Computed values

an adlayer of N(CH3)2 on Si-terminated tetragonal MoSi2(112) (1.24 nm² cell) was studied in RPBE//rev-vdW-DF2 (remark: not checked against measurements; the surface itself rearranges; a forced packing, past saturation), where its average formation energy per adsorbate at a coverage of 7.3 nm⁻², relative to gas-phase CH$_{4}$, NH$_{3}$ and H$_{2}$ equals 3.46 eV.
an adsorbed layer of (CH$_{3}$)$_{3}$CN on Si-terminated Mo$_{3}$Si(110) (2.03 nm² surface supercell) was studied in r2SCAN+rVV10//rev-vdW-DF2 (remark: not checked against measurements; a forced packing, past saturation; lies above a mixture of thinner and denser layers in rev-vdW-DF2), where its average formation energy per adsorbate at a coverage of 4.4 nm⁻², relative to gas-phase CH$_{4}$, NH$_{3}$ and H$_{2}$ equals 3.36 eV.
δ-Ni$_{2}$Si(100) (axes b < a < c), Ni-terminated, with an atomic H adlayer (1.05 nm² surface supercell) was studied in r2SCAN+rVV10//rev-vdW-DF2 (remark: not checked against measurements), where its mean formation energy per adsorbate at 1.0 per nm², against H$_{2}$(g) equals -0.34 eV, its mean formation energy per adsorbate at 3.8 per nm², against H$_{2}$(g) equals -0.39 eV, its mean formation energy per adsorbate at 7.6 per nm², against H$_{2}$(g) equals -0.33 eV, its mean formation energy per adsorbate at 11.5 per nm², against H$_{2}$(g) equals -0.30 eV and its mean formation energy per adsorbate at 13.4 per nm², against H$_{2}$(g) equals -0.26 eV.
an adlayer of SiCl on Ni/Si-terminated NiSi(111) (1.16 nm² cell) was studied in rev-vdW-DF2 (remark: not checked against measurements; the surface itself rearranges), where its average formation energy per adsorbate at a coverage of 5.2 nm⁻², relative to gas-phase SiH$_{4}$, HCl and H$_{2}$ equals -1.42 eV.
an adsorbed layer of NH on Si-terminated NbSi$_{2}$(10$\bar{1}$2) (1.53 nm² surface supercell) was studied in r2SCAN+rVV10//rev-vdW-DF2 (remark: not checked against measurements; the surface itself rearranges), where its ΔE$_{f}$ per adsorbate at 16.3 nm^-2 vs. NH$_{3}$(g) and H$_{2}$(g), mean equals -0.42 eV and its ΔE$_{f}$ per adsorbate at 17.6 nm^-2 vs. NH$_{3}$(g) and H$_{2}$(g), mean equals -0.30 eV.
Within rev-vdW-DF2, CH$_{3}$C on Ru(10$\bar{1}$5) (1.35 nm² surface supercell) is found to have a ΔE$_{f}$ per adsorbate at 10.3 nm^-2 vs. CH$_{4}$(g) and H$_{2}$(g), mean of 1.44 eV, a ΔE$_{f}$ per adsorbate at 11.1 nm^-2 vs. CH$_{4}$(g) and H$_{2}$(g), mean of 1.60 eV and a ΔE$_{f}$ per adsorbate at 11.8 nm^-2 vs. CH$_{4}$(g) and H$_{2}$(g), mean of 1.77 eV.
Within rev-vdW-DF2, CH$_{3}$C adlayer on the Hf/N-terminated HfN(100) surface (1.03 nm² surface supercell) (remark: not checked against measurements; the program warned about an electronic state) is found to have a ΔE$_{f}$ per adsorbate at 1.0 nm^-2 vs. CH$_{4}$(g) and H$_{2}$(g), mean of 2.75 eV, a ΔE$_{f}$ per adsorbate at 1.9 nm^-2 vs. CH$_{4}$(g) and H$_{2}$(g), mean of 2.72 eV, a ΔE$_{f}$ per adsorbate at 2.9 nm^-2 vs. CH$_{4}$(g) and H$_{2}$(g), mean of 2.71 eV, a ΔE$_{f}$ per adsorbate at 3.9 nm^-2 vs. CH$_{4}$(g) and H$_{2}$(g), mean of 2.70 eV, a ΔE$_{f}$ per adsorbate at 4.9 nm^-2 vs. CH$_{4}$(g) and H$_{2}$(g), mean of 2.73 eV and a ΔE$_{f}$ per adsorbate at 5.8 nm^-2 vs. CH$_{4}$(g) and H$_{2}$(g), mean of 2.76 eV.
a layer of C adatoms on the N-terminated ε-TaN(10$\bar{1}$1) surface (1.12 nm² surface supercell) was studied in optB88-vdW//rev-vdW-DF2 (remark: not checked against measurements), where its ΔE$_{f}$ per adsorbate at 0.9 nm^-2 vs. CH$_{4}$(g) and H$_{2}$(g), mean equals 1.68 eV and its ΔE$_{f}$ per adsorbate at 3.6 nm^-2 vs. CH$_{4}$(g) and H$_{2}$(g), mean equals 1.80 eV.
Within r2SCAN+rVV10//rev-vdW-DF2, an adlayer of acac on Si-terminated CoSi2(111) (1.12 nm² cell, acac: acetylacetonate) (remark: not checked against measurements) is found to have an average formation energy per adsorbate at a coverage of 0.9 nm⁻², relative to gas-phase CH$_{4}$, H$_{2}$O and H$_{2}$ of 4.79 eV, an average formation energy per adsorbate at a coverage of 1.8 nm⁻², relative to gas-phase CH$_{4}$, H$_{2}$O and H$_{2}$ of 4.82 eV and an average formation energy per adsorbate at a coverage of 2.7 nm⁻², relative to gas-phase CH$_{4}$, H$_{2}$O and H$_{2}$ of 4.94 eV.
H/C54-TiSi$_{2}$(131) (atomic adlayer, Si/Ti-terminated surface, a < b < c) (1.11 nm² surface supercell) was studied in optB88-vdW//rev-vdW-DF2 (remark: not checked against measurements), where its mean formation energy per adsorbate at 16.3 per nm², against H$_{2}$(g) equals -0.15 eV.
Within rev-vdW-DF2, NH$_{2}$ on Rh(111) (1.01 nm² surface supercell) (remark: at best metastable in rev-vdW-DF2) is found to have a ΔE$_{f}$ per adsorbate at 12.9 nm^-2 vs. NH$_{3}$(g) and H$_{2}$(g), mean of 0.18 eV.
CH$_{3}$C on Co(0001) (0.85 nm² surface supercell) was studied in r2SCAN+rVV10//rev-vdW-DF2 (remark: not checked against measurements; its magnetic state may differ from rev-vdW-DF2's), where its ΔE$_{f}$ per adsorbate at 3.5 nm^-2 vs. CH$_{4}$(g) and H$_{2}$(g), mean equals 1.79 eV, its ΔE$_{f}$ per adsorbate at 4.7 nm^-2 vs. CH$_{4}$(g) and H$_{2}$(g), mean equals 1.77 eV, its ΔE$_{f}$ per adsorbate at 5.9 nm^-2 vs. CH$_{4}$(g) and H$_{2}$(g), mean equals 1.81 eV, its ΔE$_{f}$ per adsorbate at 7.1 nm^-2 vs. CH$_{4}$(g) and H$_{2}$(g), mean equals 1.83 eV, its ΔE$_{f}$ per adsorbate at 8.2 nm^-2 vs. CH$_{4}$(g) and H$_{2}$(g), mean equals 1.87 eV and its ΔE$_{f}$ per adsorbate at 9.4 nm^-2 vs. CH$_{4}$(g) and H$_{2}$(g), mean equals 2.01 eV.
Within r2SCAN+rVV10//rev-vdW-DF2, an adlayer of NH2 on Al/Co-terminated CoAl(110) (0.91 nm² cell) (remark: not checked against measurements; the slab's lower magnetic state isn't used) is found to have a ΔE$_{f}$ per adsorbate at 1.1 nm^-2 vs. NH$_{3}$(g) and H$_{2}$(g), mean of -0.73 eV, a ΔE$_{f}$ per adsorbate at 4.4 nm^-2 vs. NH$_{3}$(g) and H$_{2}$(g), mean of -0.68 eV, a ΔE$_{f}$ per adsorbate at 8.8 nm^-2 vs. NH$_{3}$(g) and H$_{2}$(g), mean of -0.60 eV and a ΔE$_{f}$ per adsorbate at 13.2 nm^-2 vs. NH$_{3}$(g) and H$_{2}$(g), mean of -0.22 eV.
an atomic Ir adlayer on iridium (211) (1.09 nm² surface supercell) was studied in r2SCAN+rVV10//rev-vdW-DF2 (remark: not checked against measurements), where its E$_{f}$ per adsorbate at 0.9 nm⁻² (average, referenced to bulk Ir) equals 0.51 eV, its E$_{f}$ per adsorbate at 5.5 nm⁻² (average, referenced to bulk Ir) equals 0.03 eV, its E$_{f}$ per adsorbate at 11.0 nm⁻² (average, referenced to bulk Ir) equals 0.04 eV, its E$_{f}$ per adsorbate at 16.4 nm⁻² (average, referenced to bulk Ir) equals 0.03 eV and its E$_{f}$ per adsorbate at 18.3 nm⁻² (average, referenced to bulk Ir) equals 0.27 eV.
Within r2SCAN+rVV10//rev-vdW-DF2, a layer of adsorbed CH$_{3}$O on the Al-terminated γ-TiAl(110) slab (1.37 nm² surface supercell) (remark: not checked against measurements; the surface itself rearranges; the slab's lower magnetic state isn't used) is found to have an average formation energy per adsorbate at a coverage of 7.3 nm⁻², relative to gas-phase CH$_{4}$, H$_{2}$O and H$_{2}$ of -0.14 eV.
NH$_{2}$ on Pt(111) (1.29 nm² surface supercell) was studied in optB88-vdW//rev-vdW-DF2, where its ΔE$_{f}$ per adsorbate at 11.7 nm^-2 vs. NH$_{3}$(g) and H$_{2}$(g), mean equals 0.40 eV.